Simulation summary

HfZrSn2S8 in C222 was studied in DFT-r2SCAN (remark: doubtful), where its directional harmonic mean hole mass ⟨1/mh*⟩⁻¹ equals 1.274 m₀.